Calculated properties

| compound | case | theory | remark | net Cu deposition per ALD cycle at 300 °C [atoms/nm²] | net Cu deposition per ALD cycle at 400 °C [atoms/nm²] |
|---|---|---|---|---|---|
| thermal Cu(hfac)(cod)/(CH3)3CNH2 ALD process for Cu on Cu(111) | doses: 10 Pa for 2 s then 100 Pa for 10 s, with 5 s purges, cod: 1,5-cyclooctadiene, hfac: hexafluoroacetylacetonate | a mean-field microkinetic model on optB88-vdW//rev-vdW-DF2 (worse than guessing on published processes) | this model missed its lab check; the precursor already loosens a ligand as it lands; the model has no sink for the precursor's carbon, so any that stays limits growth; no growth of Cu, with solid C favoured; that may be false, as this functional puts deposition too far uphill | 0.00 | 0.00 |